Simulation summary

| Crystal | Space group | Case | Functional | Remark | Result |
|---|---|---|---|---|---|
| MoCl_ads + H_ads -> Mo_ads + HCl_ads on t-MoSi2(112) (Si-terminated) | - | - | harmonic transition-state theory on r²SCAN+rVV10//rev-vdW-DF2 | the same calculation in rev-vdW-DF2 missed its lab check on barriers; no saddle was found on the path | log10 of the forward rate constant in s⁻¹ (200 °C, per site at unit coverages) -13.3; log10 of the forward rate constant in s⁻¹ (300 °C, per site at unit coverages) -8.4; log10 of the forward rate constant in s⁻¹ (400 °C, per site at unit coverages) -5.0; log10 of the backward rate constant in s⁻¹ (300 °C, per site at unit coverages) 13.0 |
| zinc-blende aluminum arsenide | F-43m, no. 216 | P on the Al site, neutral, defect concentration 1 × 10²⁰ cm⁻³ | HSE06 (partly with r²SCAN force constants) + T-matrix and Boltzmann transport | the same calculation in r2SCAN missed its lab check; from a small supercell, whose images affect the defect strongly; the force constants are rough | mean phonon-defect scattering rate from the force-constant change alone (0.5 THz) 0.34 ns⁻¹; mean phonon-defect scattering rate from the force-constant change alone (1 THz) 8.7 ns⁻¹; mean phonon-defect scattering rate from the force-constant change alone (1.5 THz) 140 ns⁻¹; mean phonon-defect scattering rate from the force-constant change alone (2 THz) 220 ns⁻¹; mean phonon-defect scattering rate from the force-constant change alone (3 THz) 68 ns⁻¹; mean phonon-defect scattering rate from the force-constant change alone (4 THz) 53 ns⁻¹ |
| pseudomorphic Au on monolayer WS2 | - | 2 monolayers | r²SCAN+rVV10 | - | work function 5.10 eV; shortest distance from the first layer to substrate S 2.45 Å; Bader charge per atom of the first layer 0.06 e; magnitude of the top layer's Hirshfeld spin moment per atom 0.00 μB; top layer's d-band centre relative to the Fermi level -3.43 eV |
| gas-phase reaction InF3(PH3) → InF3 + PH3 | - | - | a collision-limit estimate on ωB97M-V//PBE0-D3(BJ) | not checked against measurements | log10 of an upper bound on the high-pressure rate constant in s⁻¹ (200 °C) 7.8; log10 of an upper bound on the high-pressure rate constant in s⁻¹ (300 °C) 9.4; log10 of an upper bound on the high-pressure rate constant in s⁻¹ (400 °C) 10.4 |
| a-InGaZnO (In:Ga:Zn = 1:1:4) | - | Zn atom (bonded to 4 O; 3.81 Å from the defect) at an O vacancy (charge +2; the missing O was bonded to 2 Ga and 1 Zn; nearest metals Zn at 2.6 Å, Ga at 3.0 Å, Zn at 3.1 Å, Ga at 3.1 Å and In at 3.1 Å) | DFT-r2SCAN | such values missed their lab check; a learned potential made the glass; includes a lasting rearrangement of the glass | quadrupole coupling C_Q of ⁶⁷Zn 18.1 MHz; field-gradient asymmetry η 0.88 |
| In3Zr | I4/mmm, no. 139 | relaxed using the r2SCAN functional | r²SCAN + Boltzmann transport with a constant mean free path | this method missed its lab check; the bands' parts of the mean Hall coefficient nearly cancel, so unequal scattering could change even its sign; so anisotropic that a polycrystal's value can lie far from the mean | apparent carrier density from the size of the mean Hall coefficient at 295 K 4.62 ×10²² cm⁻³; Hall mobility at 295 K per nm of mean free path 0.602 cm²/(V s) |
| reaction RuOF4(g) + 3 CH3OH(g) → Ru(s) + 2 CF2O(g) + CO2(g) + 6 H2(g) | - | - | optB88-vdW//rev-vdW-DF2 | this method missed its lab check, putting depositions too far uphill | electronic reaction energy -0.58 eV; reaction free energy with each gas at 1 bar (200 °C) -4.37 eV; reaction free energy with each gas at 1 bar (300 °C) -4.92 eV; reaction free energy with each gas at 1 bar (400 °C) -5.49 eV |
| HfO2:Fe (Pca2₁, 18.8% cation-site substitution, 4.69% of O sites vacant for charge balance) | - | 0 GPa, Hf26Fe6O61 quasirandom supercell, single configuration, single domain, 1-axis on the long axis, 3-axis on the polarization vector as defined from cubic fluorite | DFT-r2SCAN | not checked against measurements | piezoelectric constant d33 -2.5 pm/V; piezoelectric constant d31 -6.1 pm/V; piezoelectric constant d32 -1.9 pm/V; piezoelectric constant d15 -4.0 pm/V; piezoelectric constant d24 7.4 pm/V; piezoelectric constant d33,f of a clamped film (along c) -4.19 pm/V |